Within PBE, a neutral F interstitial in MoB4 [Immm] (25-atom cell) is found to have a maximum displacement of a host atom from its unrelaxed position of 0.802 Å. The (100) surface plane of Ca2BaAs2 [Cmc21] (4.6 Å film) was studied in PBEsol, where its EA equals 2.39 eV.